Simulation summary

Task: estimate the r2SCAN+rVV10 with HSE06 band edges result for the AlSb(110)/Mg<sub>2</sub>NF(001) heterointerface.
Answer: valence-band offset (AlSb minus Mg<sub>2</sub>NF) 1.72 eV and conduction-band offset (AlSb minus Mg<sub>2</sub>NF) -0.401 eV

Q: What does r2SCAN+rVV10 with HSE06 band edges give for the RbNdSe<sub>2</sub>(10-14)/Cu<sub>2</sub>O(110) heterointerface (remark: 4f levels left out)?
A: The valence-band offset (RbNdSe<sub>2</sub> minus Cu<sub>2</sub>O) is -0.0384 eV and the conduction-band offset (RbNdSe<sub>2</sub> minus Cu<sub>2</sub>O) is 0.518 eV.

Q: What does r2SCAN+rVV10 with HSE06 band edges give for the PbI<sub>2</sub>(0001) [4H polytype]/Si<sub>3</sub>Ge(110) [diamond structure (100)] heterointerface?
A: The valence-band offset (PbI<sub>2</sub> minus Si<sub>3</sub>Ge) is -1.59 eV and the conduction-band offset (PbI<sub>2</sub> minus Si<sub>3</sub>Ge) is -0.221 eV.

Task: estimate the r2SCAN+rVV10 with HSE06 band edges result for the BaSe(100)/trigonal SiO<sub>2</sub>(01-11) heterointerface.
Answer: valence-band offset (BaSe minus SiO<sub>2</sub>) 3.19 eV and conduction-band offset (BaSe minus SiO<sub>2</sub>) -2.01 eV

Task: estimate the r2SCAN+rVV10 with HSE06 band edges result for the RbF(100)/Ge(110) heterointerface, coincidence cell 3.
Answer: valence-band offset (RbF minus Ge) -4.56 eV and conduction-band offset (RbF minus Ge) 2.51 eV

Q: What does r2SCAN+rVV10 with HSE06 band edges give for the InI(111)/Si(111) heterointerface?
A: The valence-band offset (InI minus Si) is 0.149 eV and the conduction-band offset (InI minus Si) is 0.449 eV.

Task: estimate the r2SCAN+rVV10 with HSE06 band edges result for the KLaO<sub>2</sub>(0001)/RbNdSe<sub>2</sub>(0001) heterointerface (remark: 4f levels left out).
Answer: valence-band offset (KLaO<sub>2</sub> minus RbNdSe<sub>2</sub>) -0.752 eV and conduction-band offset (KLaO<sub>2</sub> minus RbNdSe<sub>2</sub>) 1.87 eV

Q: What does r2SCAN+rVV10 with HSE06 band edges give for the Ca<sub>2</sub>Ge(100)/BaSe(100) heterointerface?
A: The valence-band offset (Ca<sub>2</sub>Ge minus BaSe) is 2.32 eV and the conduction-band offset (Ca<sub>2</sub>Ge minus BaSe) is 0.345 eV.

Task: estimate the r2SCAN+rVV10 with HSE06 band edges result for F-43m CdTe(100) on P4/nmm ThOTe(001).
Answer: valence-band offset (CdTe minus ThOTe) 0.556 eV and conduction-band offset (CdTe minus ThOTe) 1.31 eV

Task: estimate the r2SCAN+rVV10 with HSE06 band edges result for the InSb(110)/Ga<sub>3</sub>PO<sub>7</sub>(11-20) heterointerface.
Answer: valence-band offset (InSb minus Ga<sub>3</sub>PO<sub>7</sub>) 3.13 eV and conduction-band offset (InSb minus Ga<sub>3</sub>PO<sub>7</sub>) -2.25 eV

Task: estimate the r2SCAN+rVV10 with HSE06 band edges result for Fm-3m Rb2TeCl6(111) on Fd-3m Ge(111).
Answer: valence-band offset (Rb<sub>2</sub>TeCl<sub>6</sub> minus Ge) -1.98 eV and conduction-band offset (Rb<sub>2</sub>TeCl<sub>6</sub> minus Ge) 0.425 eV

Q: What does r2SCAN+rVV10 with HSE06 band edges give for F-43m ZnTe(100) on P-3m1 SrMg2As2(10-11)?
A: The valence-band offset (ZnTe minus SrMg<sub>2</sub>As<sub>2</sub>) is 0.0645 eV and the conduction-band offset (ZnTe minus SrMg<sub>2</sub>As<sub>2</sub>) is 0.240 eV.

Task: estimate the r2SCAN+rVV10 with HSE06 band edges result for R-3 ZnTiO3(10-14) on P63mc AlN(10-10).
Answer: valence-band offset (ZnTiO<sub>3</sub> minus AlN) -0.975 eV and conduction-band offset (ZnTiO<sub>3</sub> minus AlN) -1.86 eV

Q: What does r2SCAN+rVV10 with HSE06 band edges give for the hexagonal CdSe(11-20)/BaGeF<sub>6</sub>(10-10) heterointerface?
A: The valence-band offset (CdSe minus BaGeF<sub>6</sub>) is 4.92 eV and the conduction-band offset (CdSe minus BaGeF<sub>6</sub>) is -2.18 eV.

Q: What does r2SCAN+rVV10 with HSE06 band edges give for Fm-3m PbSe(100) on Fm-3m LiF(100)?
A: The valence-band offset (PbSe minus LiF) is 5.08 eV and the conduction-band offset (PbSe minus LiF) is -6.46 eV.

Task: estimate the r2SCAN+rVV10 with HSE06 band edges result for the CrSBr(001)/BaSnO<sub>3</sub>(110) heterointerface.
Answer: valence-band offset (CrSBr minus BaSnO<sub>3</sub>) 0.729 eV and conduction-band offset (CrSBr minus BaSnO<sub>3</sub>) -0.122 eV

Task: estimate the r2SCAN+rVV10 with HSE06 band edges result for Pa-3 PtP2(110) on C2/c ZrMo2O8(001).
Answer: valence-band offset (PtP<sub>2</sub> minus ZrMo<sub>2</sub>O<sub>8</sub>) 3.06 eV and conduction-band offset (PtP<sub>2</sub> minus ZrMo<sub>2</sub>O<sub>8</sub>) 0.487 eV

Q: What does r2SCAN+rVV10 with HSE06 band edges give for the K<sub>3</sub>P(10-10)/InP(110) heterointerface?
A: The valence-band offset (K<sub>3</sub>P minus InP) is 1.06 eV and the conduction-band offset (K<sub>3</sub>P minus InP) is 0.549 eV.

Task: estimate the r2SCAN+rVV10 with HSE06 band edges result for the MgCN<sub>2</sub>(01-12)/BaAgSb(10-12) heterointerface.
Answer: valence-band offset (MgCN<sub>2</sub> minus BaAgSb) -3.28 eV and conduction-band offset (MgCN<sub>2</sub> minus BaAgSb) 1.39 eV

Q: What does r2SCAN+rVV10 with HSE06 band edges give for the SrO(100)/CuBS<sub>2</sub>(101) heterointerface?
A: The valence-band offset (SrO minus CuBS<sub>2</sub>) is -1.02 eV and the conduction-band offset (SrO minus CuBS<sub>2</sub>) is 1.02 eV.

Task: estimate the r2SCAN+rVV10 with HSE06 band edges result for P21/c As2Se3(010) on F-43m InP(110).
Answer: valence-band offset (As<sub>2</sub>Se<sub>3</sub> minus InP) -0.303 eV and conduction-band offset (As<sub>2</sub>Se<sub>3</sub> minus InP) 0.280 eV

Q: What does r2SCAN+rVV10 with HSE06 band edges give for the TiO<sub>2</sub>(100) (P4<sub>2</sub>/mnm)/ZnSe(100) heterointerface?
A: The valence-band offset (TiO<sub>2</sub> minus ZnSe) is -2.77 eV and the conduction-band offset (TiO<sub>2</sub> minus ZnSe) is -1.74 eV.

Task: estimate the r2SCAN+rVV10 with HSE06 band edges result for P-3m1 La2O2S(01-11) on P42/mnm SnO2(100).
Answer: valence-band offset (La<sub>2</sub>O<sub>2</sub>S minus SnO<sub>2</sub>) 2.28 eV and conduction-band offset (La<sub>2</sub>O<sub>2</sub>S minus SnO<sub>2</sub>) 3.51 eV

Q: What does r2SCAN+rVV10 with HSE06 band edges give for P63/mmc WSe2(0001) on P63/mmc Al5C3N(0001)?
A: The valence-band offset (WSe<sub>2</sub> minus Al<sub>5</sub>C<sub>3</sub>N) is -0.443 eV and the conduction-band offset (WSe<sub>2</sub> minus Al<sub>5</sub>C<sub>3</sub>N) is -1.33 eV.

Task: estimate the r2SCAN+rVV10 with HSE06 band edges result for the ZrS<sub>3</sub>(001)/Ge(111) heterointerface.
Answer: valence-band offset (ZrS<sub>3</sub> minus Ge) -0.839 eV and conduction-band offset (ZrS<sub>3</sub> minus Ge) 0.456 eV

Q: What does r2SCAN+rVV10 with HSE06 band edges give for the ZnSb<sub>2</sub>O<sub>6</sub>(100)/Ge(100) heterointerface?
A: The valence-band offset (ZnSb<sub>2</sub>O<sub>6</sub> minus Ge) is -2.68 eV and the conduction-band offset (ZnSb<sub>2</sub>O<sub>6</sub> minus Ge) is -0.537 eV.

Task: estimate the r2SCAN+rVV10 with HSE06 band edges result for the MgAl<sub>2</sub>O<sub>4</sub>(110)/Ge(110) heterointerface.
Answer: valence-band offset (MgAl<sub>2</sub>O<sub>4</sub> minus Ge) -4.61 eV and conduction-band offset (MgAl<sub>2</sub>O<sub>4</sub> minus Ge) 1.99 eV

Q: What does r2SCAN+rVV10 with HSE06 band edges give for the GaP(111)B/MgBr<sub>2</sub>(0001) heterointerface?
A: The valence-band offset (GaP minus MgBr<sub>2</sub>) is 3.61 eV and the conduction-band offset (GaP minus MgBr<sub>2</sub>) is 0.367 eV.

Task: estimate the r2SCAN+rVV10 with HSE06 band edges result for Fm-3m LaN(100) on Cmcm Ta3N5(110).
Answer: valence-band offset (LaN minus Ta<sub>3</sub>N<sub>5</sub>) 0.276 eV and conduction-band offset (LaN minus Ta<sub>3</sub>N<sub>5</sub>) -1.32 eV

Q: What does r2SCAN+rVV10 with HSE06 band edges give for the KMgH<sub>3</sub>(110)/LaInO<sub>3</sub>(100) heterointerface?
A: The valence-band offset (KMgH<sub>3</sub> minus LaInO<sub>3</sub>) is 0.787 eV and the conduction-band offset (KMgH<sub>3</sub> minus LaInO<sub>3</sub>) is 0.0537 eV.

Task: estimate the r2SCAN+rVV10 with HSE06 band edges result for the FeSi(110)/Cu<sub>2</sub>O(110) heterointerface.
Answer: valence-band offset (FeSi minus Cu<sub>2</sub>O) 0.114 eV and conduction-band offset (FeSi minus Cu<sub>2</sub>O) -0.383 eV

Q: What does r2SCAN+rVV10 with HSE06 band edges give for Fmmm Cs2P3(111) on Fd-3m Ge(111)?
A: The valence-band offset (Cs<sub>2</sub>P<sub>3</sub> minus Ge) is -0.530 eV and the conduction-band offset (Cs<sub>2</sub>P<sub>3</sub> minus Ge) is 0.187 eV.